crystal & space group & system & method & formation enthalpy [eV per atom] \\
\hline
SrCuMn$_2$O$_5$ & P2/c & - & r2SCAN+U & -2.04 \\
Ni$_3$Ga$_2$As & Pnma & - & DFT (PBEsol) & -0.38 \\
RuRhInSb4 & Cc & - & r2SCAN+rVV10 & -0.31 \\
CoThCl$_6$ & P2$_1$/c & - & r2SCAN+U+rVV10 & -1.92 \\
Ag3InI4 & Cm & no spin & r2SCAN+rVV10 & -0.28 \\
Cr$_5$Ge & P4/mmm & - & DFT (r2SCAN) & 0.08 \\
CaGa2WTe6 & P-1 & - & DFT (r2SCAN) & -0.57 \\
La$_2$SbO$_5$ & Immm & - & r2SCAN+rVV10 & -2.82 \\
Ru$_3$Se$_5$F$_2$ & P2$_1$/c & - & r2SCAN+rVV10 & -0.83 \\
Ag2ScCl7 & P-1 & - & r2SCAN+rVV10 & -1.34 \\
ScAgC & I4mm & - & DFT (r2SCAN) & -0.31 \\
AgVF$_5$ & C2/c & - & r2SCAN+U & -2.51 \\